Calculated properties

HISS predicts that the tetragonal Ag9Cu (110) surface (space group P4/m, no. 83) (18.0 Å slab) has a vacuum work function of 3.92 eV.

BLYP gives the (100) surface of LaIr2Ga2 (space group P4/nmm) (8.5 Å film) a vacuum work function of 3.34 eV.

HSE06 gives the tetragonal NaPoSe2 (101) surface (space group I41/amd, no. 141) (16.0 Å slab) a vacuum work function of 4.34 eV.

r2SCAN+SOC predicts that the tetragonal Sc3RhAu2 (110) surface (space group P4/mmm, no. 123) (9.3 Å slab) has a vacuum work function of 3.65 eV.

r2SCAN+SOC gives the monoclinic ZrAg5 (110) surface (space group C2/m, no. 12) (11.0 Å slab) a vacuum work function of 4.14 eV.

WC predicts that the (001) surface of TiCuSb (space group I4/mmm) (6.7 Å film) has a vacuum work function of 3.80 eV.

HSE06 gives the monoclinic Pt5Cu (110) surface (space group C2/m, no. 12) (5.3 Å slab) a vacuum work function of 5.60 eV.

r²SCAN predicts that a freestanding sheet of TaSnSSe3 (remark: doubtful) has a vacuum work function of 5.29 eV.

HSE06+D3(BJ) gives a sheet of HfTe (space group P4/nmm) (1 layer) a vacuum work function of 3.32 eV.

BLYP predicts that a (001) film of Y2PtSi (about 7 Å thick (on the ordered crystal's own axes)) has a vacuum work function of 1.73 eV.

HSE06 gives the tetragonal Ca2Mg3Y (110) surface (space group P4/mmm, no. 123) (10.8 Å slab) a vacuum work function of 3.30 eV.

vdW-DF3-opt2 predicts that the orthorhombic Ba2AuSe (100) surface (space group Cmcm, no. 63) (11.3 Å slab) has a vacuum work function of 2.78 eV.

LDA gives the tetragonal IrRh8 (001) surface (space group I4/mmm, no. 139) (5.7 Å slab) a vacuum work function of 5.17 eV.

r²SCAN gives a (010) slab of La3Pd3Ge (about 9 Å thick, orientation given in the ordered crystal's axes, with lutetium in place of the outermost lanthanum) a vacuum work function of 3.48 eV.

mBEEF predicts that the hexagonal CaYPd4Al2 (11-20) surface (space group P-6m2, no. 187) (8.6 Å slab) has a vacuum work function of 3.84 eV.

optB88-vdW predicts that the tetragonal RhGa4 (001) surface (space group P-421c, no. 114) (6.5 Å slab) has a vacuum work function of 4.51 eV.